Computed values

At the HSE level, Pd2Co3La (space group Cmmm) (remark: doubtful: the cells may be in different spin or electronic states, so their differences needn't come from the stated change; without LO-TO splitting) shows a highest optical phonon frequency at Γ of 300 cm^-1.

At the HSE level, BiInRb2I6 (space group R3) shows a Debye temperature from elastic wave velocities of 89.27 K.

At the r²SCAN level, InGa2AlSb2As2 (space group Amm2) (remark: doubtful: the gap is so narrow that the bands may be inverted) shows a CBM effective mass of 0.14 mₑ.

At the r²SCAN+D4 level, Al3NPAs (space group P3m1) (+1% uniaxial strain along [1-100]) shows a strain energy per atom of 0.484 meV atom⁻¹ and a longitudinal stress in uniaxial tension (+) or compression (−) of 0.913 GPa.

At the GGA-PBEsol level, Cs2KCuF6 (space group Fm-3m) (-0.8% biaxial strain in the (111) plane) shows a net magnetic moment μ of 0.20 μB/atom.

According to MS0, ScRh2CuB (space group P4/mmm) (remark: doubtful: the cell isn't fully relaxed) has a density of states N(E) averaged over approximately E_F ± 0.2 eV of 0.288 states/eV per atom.

At the r²SCAN level, AlFe3V2 (space group P4/mmm) shows a cell volume per atom of 11.6 Å³ per atom.

According to TPSS, LaSrO4 (space group Cm) (+2.25% biaxial strain in the (100) plane) (remark: doubtful: the average over energy may be far from the value at the Fermi level itself, and can even change the other way) has a density of states N(E) averaged over approximately E_F ± 0.2 eV of 1.143 states/eV per atom.

According to GGA-PBEsol, Al2GaN3 (space group P6_3mc) (+1% biaxial strain in the (0001) plane, other dimensions held) has a strain energy per atom of 3.184 meV atom⁻¹ and a mean in-plane normal stress in the tension-positive convention of 4.818 GPa.

At the GGA-PBEsol level, rubidium dibromoiodide (space group R-3m) (on the lattice of CsIBr2) shows a lowest optical phonon frequency at Γ (imaginary shown as negative) of 27.55 cm^-1, a mean high-frequency relative permittivity of 3.751, a n_avg (long-wavelength limit, mean over directions) of 1.937 and a double refraction (n_e − n_o) of 0.619.

At the LDA level, GaSc2Y3N6 (space group P3m1) (remark: doubtful: it includes the strain energy of another functional's geometry) shows a formation energy per atom of -1.86 eV atom⁻¹.

According to r²SCAN+SOC, Y4Te3SeS3 (space group C2) has a formation energy per atom of -1.96 eV atom⁻¹.

At the MACE-MPA-0 (machine-learned potential) level, Ti2Sr3GeO9 (space group P-3m1) shows a bulk modulus of 169 GPa.

According to LDA, SnTiS4 (space group P-3m1) (+1.5% biaxial strain in the (0001) plane) has a theoretical minimum vertical band gap of 0.441 eV.

At the r²SCAN level, TaZrCrRu (space group P4mm) shows a density of states N(E) averaged over approximately E_F ± 0.2 eV of 0.529 states/eV per atom, a mean Fermi velocity ⟨v_F⟩ of 4.441 10⁵ m/s, a DOS spin polarization near E_F of -57.15 % and a largest local magnetic moment (spin contribution) of 1.315 Bohr magnetons.

At the r²SCAN+SOC level, GeSiC (space group P3m1) (-3% uniaxial strain along [0001]) shows a density of states N(E) averaged over approximately E_F ± 0.2 eV of 0.164 states/eV per atom and a longitudinal stress in uniaxial tension (+) or compression (−) of -7.872 GPa.